VMo in Cmmm, (111) surface | the study of adsorption in HSE06+D4 (starting from r2SCAN's structures) | adsorption energy of CO by HSE06+D4: -2.72 eV
Cu2MgSnTe4 in No. 121, (001) face | the study of adsorption in HSE06+D4 (starting from r2SCAN+rVV10's structures) | adsorption energy of CO by HSE06+D4: -0.51 eV
RbUBr6 in No. 148, (11-20) face | the study of adsorption in HSE06+D4 (starting from r2SCAN+rVV10's structures) | adsorption energy of CO by HSE06+D4: -0.17 eV
AgZn2InTe4 in No. 121, (102) face, slab: large | the study of adsorption in HSE06+D4 (starting from r2SCAN+rVV10's structures) | adsorption energy of CO by HSE06+D4: -0.33 eV